{"formula": "4H-silicon carbide", "case": "vanadium substitutional on Si adjacent to a Mg substitutional on Si, 4H polytype, charge -2, spin 1/2, on the quasi-cubic site of Si and the quasi-cubic site of Si, about C1 symmetry, nucleus: Si with 4 C at 1.81 to 1.90 Å, 3.1 Å from the atom with the most spin", "xc": "DD-PBE0 on HSE06 geometries", "net spin on the atom (in its Voronoi cell) [electrons]": 0.007}
{"formula": "m-hafnium oxide", "case": "V_Hf-W_Hf, charge -1, spin 1/2, about C1 symmetry, nucleus: Hf with 7 O at 2.04 to 2.24 Å, 2.22 Å from the atom with the most spin", "xc": "DD-PBE0 on HSE06 geometries", "remark": "this charge is never the stable one", "net spin on the atom (in its Voronoi cell) [electrons]": -0.009}